First-principles data

When CrO4Ta (Cmmm, No. 65) is calculated with PBEsol, the density of states within about 0.2 eV of the Fermi level is 0.126 states/eV per atom, the spin polarisation near the Fermi level is 97.82 % and the largest spin moment on one atom is 2.331 μB.
We ran PBE on the (100) MgW surface (Cmmm, No. 65) (slab thickness = 8.4 Å) and found that its surface energy is 1.83 J/m².
We ran rev-vdW-DF2 on ReS8Ta2W (Pmm2, No. 25) and found that its density of states within about 0.4 eV of the Fermi level is 0.218 states/eV per atom.
We ran MACE-MPA-0 (machine-learned potential) on Li4Hf2MoWO12 (C2) and found that its highest zone-centre vibration of the computed cell is 739.3 cm⁻¹.